Computed values

* bare NiAl(110), surface Al atom (bonded to 6 Ni and 4 Al, and to N and Si of the adsorbate; level with the adsorbate-free surface's top heavy atom) beside reacted trisilylamine (split into H7NSi3 (on Al and Ni) and 2 × H (on Ni)), coverage 1.08 per nm²: r2SCAN+rVV10 (remark: other products may be lower) shortest Al-Ni bond distance 2.44 angstrom, distance from Al to its farthest bonded Ni neighbor 2.58 angstrom, minimum Al–Al bond length 2.85 angstrom, max. Al-Al bond distance 2.97 angstrom, Al–N(ads) bond length 2.10 angstrom, Al–Si(ads) bond length 2.58 angstrom